formula; symmetry; system; method; electric quadrupole interaction parameter eQV_zz for osmium [mm/s]; electric field gradient (EFG) Vzz at osmium nuclei [×10²¹ V/m²]; Os-site field-gradient asymmetry parameter
CsOsO3N; Pnma; 189Os Mössbauer spectrum; r²SCAN; 4.93; 6.93; 0.38